We ran DFT (PBE) on NaBiRu2O6 (space group R3) and found that its electronic density of states near the Fermi level (within about 0.2 eV) is 0.475 states/eV per atom, its spin polarization around the Fermi energy is -38.58 % and its energy difference ΔE with respect to the P4mm phase is -38.46 meV atom⁻¹.
We ran DFT (PBEsol) on MnPtGa (space group F-43m) (remark: not the ground state) and found that its lowest Γ-point phonon frequency excluding acoustic modes (imaginary reported as negative) is 167.2 cm^-1.
We ran DFT (PBE) on LaCeBr6 (space group P-6) (+1.5% uniaxial strain along [0001]) and found that its average transverse strain is -0.843 %.
When an ultrathin sheet of Ge2SSe (in-plane ε_xx = ε_yy = +2.4%) is calculated with revTPSS, the theoretical band-gap energy is 1.6 eV.